Simulation summary

Within r2SCAN, BaMg11Ag in C2/m, no. 12 is found to have a cell volume per atom of 24.5 Å³ per atom. The (101) surface of Cu8Mg4Ge4Te15Cl in Cm, no. 8 was studied in r2SCAN, where its specific surface energy equals 0.33 J m⁻².